DFT results

formula, symmetry, case, theory, remark, result
erbium nickel antimonide (ErNiSb2), "P4/nmm, no. 129", -, "r2SCAN+DMFT at 600 K with a fixed double counting, paramagnetic, with an assumed rate for phonons", with mostly assumed scattering, electrical resistivity at 600 K from dynamical mean-field theory 33 μΩ cm
ErFeAl, Amm2, -, "r2SCAN+DMFT at 600 K with a fixed double counting, paramagnetic, with an assumed rate for phonons", -, electrical resistivity at 600 K from dynamical mean-field theory 148 μΩ cm
copper ruthenium oxide (CuRuO4), "Cmmm, no. 65", "double counting: following, bands: r2scan, kelvin: 600", "r2SCAN+DMFT at 600 K, paramagnetic, with an assumed rate for phonons", with mostly assumed scattering, electrical resistivity at 600 K from dynamical mean-field theory 65 μΩ cm
niobium vanadium sulfide (NbV2S), "Cmcm, no. 63", -, "r2SCAN+DMFT at 600 K with a fixed double counting, paramagnetic, with an assumed rate for phonons", with mostly assumed scattering, "electrical resistivity at 600 K from dynamical mean-field theory 45 μΩ cm; S (DMFT, 600 K) 6.5 μV/K"